Task: estimate the DFT-PBEsol result for Ga2Se2Te (I41md) (-1.5% biaxial strain in the (110) plane).
Answer: energy relative to the unstrained cell 1.842 meV/atom and mean in-plane stress, positive in tension -0.610 GPa

Q: What does DFT-r2SCAN give for tetragonal AlTiC2 (P4/mmm, No. 123) (with the lattice vectors of HfAlC2) (remark: without LO-TO splitting)?
A: The highest zone-center phonon frequency is 523 cm-1.

Task: estimate the DFT-r2SCAN result for monoclinic ordered Ge0.8Sn0.2 (C2/m, No. 12).
Answer: lowest optical phonon at the zone centre (negative if imaginary) 55.82 cm⁻¹, mean lattice thermal conductivity at 300 K 25.58 W/(m K) and mean lattice thermal conductivity at 300 K with a single isotope of each element 27.69 W/(m K)

Q: What does r2SCAN+rVV10 give for Mo2SSeTe2 (Pm)?
A: The density of states within about 0.2 eV of the Fermi level is 0.219 states/eV per atom.

Q: What does GFN1-xTB (tight binding) give for Sn4SiGe5 (R3m)?
A: The volume is 28 Å³/atom.

Q: What does MACE-MPA-0 (machine-learned potential) give for monoclinic LuLaSi2O7 (C2, No. 5)?
A: The lowest optical phonon at the zone centre (negative if imaginary) is 62.39 cm⁻¹.

Task: estimate the DFT-PBEsol result for tetragonal ZnPtF4 (I-4, No. 82) (remark: doubtful: the cell is unstable against strain in DFT).
Answer: elastic constant C11 10.70 GPa, elastic constant C12 113.7 GPa, elastic constant C13 22.06 GPa, elastic constant C33 18.49 GPa and elastic constant C44 6.97 GPa

Q: What does r2SCAN+D3(BJ) give for orthorhombic SiO2 (Ibam, No. 72)?
A: The lowest optical phonon at the zone centre (negative if imaginary) is -52.25 cm⁻¹, the mean electronic relative permittivity is 2.378 and the long-wavelength refractive index (mean over directions) is 1.542.
Experimentally, SiO2 (amorphous) has an electronic permittivity of 2.25 and a refractive index of 1.458 (visible).

Task: estimate the DFT-r2SCAN result for tetragonal ZnRu2V (P4/mmm, No. 123).
Answer: resistivity from phonons at 300 K (in the basal plane) 21.21 μΩ cm, resistivity from phonons at 300 K (along c) 69.94 μΩ cm, electron-phonon coupling constant λ 0.709 and electrons' mean free path at 300 K 4.564 nm

Task: estimate the DFT-PBEsol result for TaWMo2P4 (Pmm2).
Answer: elastic Debye temperature 514.1 K

Q: What does DFT-PBEsol give for monoclinic TiTaGe2Si2 (C2/m, No. 12)?
A: The density of states within about 0.2 eV of the Fermi level is 0.483 states/eV per atom, the shear modulus (Hill average) is 106.0 GPa, the Young's modulus (Hill average) is 258.1 GPa, the Drude plasma energy (mean over directions) is 5.108 eV, the resistivity times mean free path, ρλ (mean over directions) is 11.50 10⁻¹⁶ Ω m² and the Poisson's ratio (Hill average) is 0.217.

Task: estimate the rVV10 result for trigonal SnZrSe3Te (P3m1, No. 156).
Answer: volume 28 Å³/atom